HSE06 on r2SCAN geometries gives an O atom (bonded to 2 In and 2 Ga at 2.00 to 2.22 Å) in amorphous indium-gallium oxide (1:2 In:Ga) (quenched structure 4, no defects) (remark: such values missed their lab check; a learned potential made the glass) a C_Q(¹⁷O) of 1.80 MHz.
r2SCAN predicts that an O atom (bonded to 2 In and 1 Ga; 2.77 Å from the defect) at two interstitial H from a split H2 (charge 0; as one H on metal and a hydroxyl; the metals nearest to either H are In at 1.7 Å, Ga at 2.5 Å, In at 2.7 Å, In at 2.8 Å and In at 3.0 Å) in amorphous indium-gallium oxide (2:1 In:Ga) (remark: such values missed their lab check; a learned potential made the glass) has a C_Q(¹⁷O) of 4.64 MHz and an asymmetry parameter of the nuclear quadrupole interaction of 0.53.
r2SCAN predicts that an O atom (bonded to 2 In and 1 Ga; 2.31 Å from the defect) at an O vacancy with one H 2.5 Å away (charge -1; as H on metal; the missing O was bonded to 2 In, 1 Ga and 1 Zn; the metals nearest to the vacant site are In at 1.6 Å, Ga at 1.7 Å, Zn at 2.3 Å, In at 2.6 Å and In at 3.5 Å) in amorphous In-Ga-Zn-O (In:Ga:Zn = 2:3:1) (remark: such values missed their lab check; a learned potential made the glass; metals trap two of the electrons, and in HSE06 such forms are almost never as stable as charge +1) has a C_Q(¹⁷O) of 5.07 MHz and an asymmetry parameter of the nuclear quadrupole interaction of 0.53.
r2SCAN predicts that an O atom (bonded to 2 In and 1 Ga at 1.85 to 2.09 Å) in amorphous indium-gallium oxide (1:1 In:Ga) (quenched structure 8, no defects) (remark: such values missed their lab check; a learned potential made the glass) has a C_Q(¹⁷O) of 5.02 MHz and an asymmetry parameter of the nuclear quadrupole interaction of 0.36.
r2SCAN gives an O atom (bonded to 2 In and 1 Ga; 3.79 Å from the defect) at an O vacancy with one H 2.5 Å away (charge -1; as H on metal; the missing O was bonded to 4 In; the metals nearest to the vacant site are In at 1.9 Å, In at 2.0 Å, In at 2.5 Å, In at 2.7 Å and Ga at 3.6 Å) in low-density amorphous structure of InGaZnO$_{4}$ at 5.53 grams per cubic centimetre (remark: such values missed their lab check; a learned potential made the glass; metals trap two of the electrons, and in HSE06 such forms are almost never as stable as charge +1; includes a lasting rearrangement of the glass) a C_Q(¹⁷O) of 6.74 MHz and an asymmetry parameter of the nuclear quadrupole interaction of 0.28.
r2SCAN gives an O atom (bonded to 3 Ga; 2.86 Å from the defect) at an O vacancy holding two H (charge 0; as two H on metals; the missing O was bonded to 3 Ga; nearest metals Ga at 1.8 Å, Ga at 2.1 Å, Ga at 2.2 Å, Ga at 3.1 Å and Zn at 3.4 Å) in amorphous Ga-Zn oxide (Ga:Zn = 5:1) (remark: such values missed their lab check; a learned potential made the glass) a C_Q(¹⁷O) of 5.19 MHz and an asymmetry parameter of the nuclear quadrupole interaction of 0.59.
LAK on r2SCAN geometries predicts that an O atom (bonded to 3 In; 1.79 Å from the defect) at an O vacancy (charge +2; the missing O was bonded to 4 In; nearest metals In at 2.2 Å, In at 2.4 Å, In at 2.5 Å, In at 2.5 Å and In at 3.0 Å) in amorphous In-Ga-Zn-O (In:Ga:Zn = 3:2:1) (remark: such values missed their lab check; a learned potential made the glass) has a C_Q(¹⁷O) of 3.98 MHz.
HSE06 on r2SCAN geometries gives an O atom (bonded to 2 Ga and 1 Zn; 3.22 Å from the defect) at an O vacancy holding one H (charge +1; as H on metal; the missing O was bonded to 1 Ga and 2 Zn; nearest metals Zn at 2.0 Å, Ga at 2.1 Å, Zn at 2.3 Å, Ga at 2.9 Å and Ga at 3.2 Å) in amorphous gallium-zinc oxide (1:1 Ga:Zn) (remark: such values missed their lab check; a learned potential made the glass) a C_Q(¹⁷O) of -5.81 MHz.